DFT results

We ran r²SCAN+rVV10 on hexagonal Si<sub>3</sub>N<sub>4</sub>(0001) on CdCl<sub>2</sub>(0001) and found that its interface separation energy is 0.278 J m⁻², its smallest cross-interface atomic separation is 2.95 angstrom and its interface dipole is 0.752 eV.

When Pm-3m TbMg(100) on Pnma GeSe(001), fit 4 is calculated with r²SCAN+rVV10 (remark: this method failed a lab check: work of separation), the interface separation energy is 3.19 J m⁻².

When P4/mbm V3B2(201) on P63/mmc Mg(0001) is calculated with r²SCAN+rVV10, the interface separation energy is 2.54 J m⁻², the smallest cross-interface atomic separation is 2.26 angstrom and the work function difference (film minus the substrate) is 0.753 eV.

When Al(111) on Nb<sub>3</sub>Au(110), fit 4 is calculated with r²SCAN+rVV10, the interface separation energy is 3.89 J m⁻², the smallest cross-interface atomic separation is 2.47 angstrom and the work function difference (film minus the substrate) is -0.270 eV.

We ran r²SCAN+rVV10 on BaZrO<sub>3</sub>(110) on Cu<sub>3</sub>VS<sub>4</sub>(110) and found that its interface separation energy is 1.00 J m⁻², its smallest cross-interface atomic separation is 1.82 angstrom and its interface dipole is -0.282 eV.

When V(110) on ZrTe<sub>2</sub>(0001) is calculated with r²SCAN+rVV10, the interface separation energy is 1.74 J m⁻², the smallest cross-interface atomic separation is 2.64 angstrom and the work function difference (film minus the substrate) is -0.103 eV.

We ran r²SCAN+rVV10 on Pa(101) on AgInTe<sub>2</sub>(110) (remark: this method failed a lab check: work of separation) and found that its interface separation energy is 1.75 J m⁻².

We ran r²SCAN+rVV10 on Si<sub>3</sub>Ge(112) [diamond structure (110)] on SnO(001), fit 2 and found that its interface separation energy is 0.864 J m⁻², its smallest cross-interface atomic separation is 2.59 angstrom and its interface dipole is 0.807 eV.